Crystal  Space group  Method  Result
hafnium arsenide (HfAs2)  I4/mcm, no. 140  r2SCAN meta-GGA  imaginary part of the dielectric constant due to interband transitions at 3 eV 17; imaginary part of the dielectric constant due to interband transitions at 5 eV 16
La-Ni-Zn compound LaNiZn2  Cmcm, no. 63  r2SCAN meta-GGA  imaginary part of the dielectric constant due to interband transitions at 0.5 eV 41; imaginary part of the dielectric constant due to interband transitions at 0.75 eV 38; imaginary part of the dielectric constant due to interband transitions at 1 eV 30; imaginary part of the dielectric constant due to interband transitions at 1.25 eV 26; imaginary part of the dielectric constant due to interband transitions at 1.5 eV 23; imaginary part of the dielectric constant due to interband transitions at 2 eV 24
La2IrPd3Sb4  P-4m2  r2SCAN meta-GGA  imaginary part of the dielectric constant due to interband transitions at 3 eV 11; imaginary part of the dielectric constant due to interband transitions at 5 eV 9.0
V-Ni-Au compound V2NiAu  P4/mmm, no. 123  r2SCAN meta-GGA  imaginary part of the dielectric constant due to interband transitions at 3 eV 21; imaginary part of the dielectric constant due to interband transitions at 5 eV 5.9
Ti-Rh-Pd compound Ti8RhPd3  P4/mmm, no. 123  r2SCAN meta-GGA  imaginary part of the dielectric constant due to interband transitions at 3 eV 12; imaginary part of the dielectric constant due to interband transitions at 5 eV 10
ZrCo2Zn  P4/mmm  r2SCAN meta-GGA  imaginary part of the dielectric constant due to interband transitions at 0.5 eV 56; imaginary part of the dielectric constant due to interband transitions at 0.75 eV 61; imaginary part of the dielectric constant due to interband transitions at 1 eV 46; imaginary part of the dielectric constant due to interband transitions at 1.25 eV 32; imaginary part of the dielectric constant due to interband transitions at 1.5 eV 29; imaginary part of the dielectric constant due to interband transitions at 2 eV 27
Ni-Ir compound Ni2Ir  Immm, no. 71  r2SCAN meta-GGA  imaginary part of the dielectric constant due to interband transitions at 3 eV 16; imaginary part of the dielectric constant due to interband transitions at 5 eV 5.2
Sr2Mg4InGe3  P-4m2  r2SCAN meta-GGA  imaginary part of the dielectric constant due to interband transitions at 0.5 eV 10; imaginary part of the dielectric constant due to interband transitions at 0.75 eV 11; imaginary part of the dielectric constant due to interband transitions at 1 eV 10; imaginary part of the dielectric constant due to interband transitions at 1.25 eV 12; imaginary part of the dielectric constant due to interband transitions at 1.5 eV 11; imaginary part of the dielectric constant due to interband transitions at 2 eV 12